DFT results

| Formula | Case | Functional | Remark | Result |
|---|---|---|---|---|
| methylated amorphous SiO2 with 2.8 × 10¹⁴ Si-CH3/cm² and 1.4 × 10¹⁴ OH/cm² (SiOCH model) | reaction O-H* + IMe → O* and (IMe·H)* (IMe = 1,3-dimethylimidazol-2-ylidene), 1.45 nm² supercell, gas pressure 10 Pa | transition-state theory on r2SCAN+rVV10 | this method missed its lab check on sticking probabilities; one patch of a glass that a learned potential made; the slab may have a lower form | log10(k_−1/s⁻¹) for the reverse step at 250 °C 12.9; log10 of the one-way (forward) rate per site in s⁻¹ at 250 °C, with no reverse reaction 4.4 |
| Ru(0001) (clean surface) | C atom (bonded to 2 C and S, and to Ru of the surface) of intact adsorbed PhSH, coverage 0.99 × 10¹⁴ cm⁻² | r2SCAN on r2SCAN+rVV10 geometries | at best metastable, as a reacted form is lower | ground-state q_Bader(C) -0.27 e; net Bader charge of the core-ionized carbon atom, core-hole charge included -1.21 e; ΔN_Bader of the adsorbate (core-hole state minus ground state, overestimates charge transfer) 0.95 |
| C/Mo(111) adlayer system with atomic C | supercell area of 1.2 nm² | r2SCAN+rVV10//rev-vdW-DF2 | - | E_form per adsorbate (mean, 0.8 nm⁻², reference states CH4(g), H2(g)) 1.28 eV |
| freestanding HfO2 membrane with (001) faces and 6 cation layers, derived from the tetragonal P42/nmc polymorph | indexed with a = 3.6 Å, b = 3.6 Å, c = 5.2 Å, coverage of 1 HF per 25 Å² on each surface | HSE06 on r2SCAN+rVV10 geometries | not checked against measurements | bulk energy of the parent phase with respect to monoclinic P21/c bulk 154.7 meV per cation |
| InGaZnO4 in a low-density amorphous state at 5.24 g/cm³ | In atom (neighbours O at 2.06, 2.07, 2.21 and 2.45 Å; H at 1.90 Å; nearest metal Zn at 2.80 Å; 1.9 Å from the defect) at an O vacancy holding one H (charge 0; as H on metal; the missing O was bonded to 1 In and 2 Zn; nearest metals Zn at 1.9 Å, In at 2.4 Å, Zn at 2.9 Å, Ga at 3.1 Å and Ga at 3.4 Å) | r2SCAN meta-GGA | not checked against measurements; a learned potential made the glass; the structure isn't a minimum in HSE06; this method's Ga and In couplings were 30 to 70% too small in two measured radicals; the isotropic part lacks core polarization; this form is never the stable one in HSE06 | ¹¹⁵In isotropic hyperfine coupling constant 355 MHz; ¹¹⁵In hyperfine coupling tensor principal component (smallest in magnitude) 341 MHz; second-strongest principal hyperfine coupling to the indium-115 nucleus 343 MHz; ¹¹⁵In hyperfine coupling tensor principal component (largest in magnitude) 383 MHz |
| zinc-blende Si0.5Ge0.5 | Si self-interstitial, an ordered alloy, charge -1, spin 1/2, about C1 symmetry, nucleus: Si with 4 Ge at 2.38 to 2.40 Å, 5.17 Å from the atom with the most spin, the higher in isotropic coupling's size of 2 such | r2SCAN on HSE06 geometries | the state is in doubt; probably depends on the cell's size; the isotropic part lacks core polarization | ²⁹Si Fermi contact term -44.3 MHz; anisotropic HF interaction constant b for ²⁹Si (defined by A∥ = a + 2b) -0.59 MHz |
| Si(111), with one H on each top Si atom | Cl atom (in ClMoO2; bonded to Mo) of the adsorbed product of the step Si-H* + MoO2Cl2 → Si-MoO2Cl* + HCl, coverage 0.87 per nm² | r2SCAN+rVV10 | the product may have lower forms | Cl–Mo bond length 2.26 Å; height relative to the topmost heavy atom of the surface before adsorption 3.5 Å |
| gas-phase ligand exchange Cu(Me-amd) + AlH3 → CuH + AlH2(Me-amd) | Me-amd: N,N'-dimethylacetamidinate | PW6B95-D3(BJ)//ωB97X-D3(BJ) | not checked against measurements | ΔH_rxn at 298 K -154.7 kJ/mol |
| β-Si3N4(0001) with 6.0 F and 6.0 NH per nm², after adsorbing 1.3 HF per nm² | removal of one surface atom as NH3(g), 1.50 nm² cell | RPBE//r2SCAN+rVV10 | not checked against measurements; a rebuilt layer, which a real surface needn't reach; an upper bound | E_removal (easiest site found, any ligands from the surface) 0.97 eV |